amorphous oxide of In and Ga in the atomic ratio 1:5, Ga atom (bonded to 4 O; 1.79 Å from the defect) at an O vacancy (charge +2; the missing O was bonded to 3 Ga; nearest metals Ga at 1.8 Å, Ga at 2.3 Å, Ga at 2.4 Å, Ga at 2.5 Å and In at 3.5 Å) by LAK on r2SCAN geometries (remark: such values missed their lab check; a learned potential made the glass) -> C_Q (e²qQ/h) of ⁷¹Ga 7.9 MHz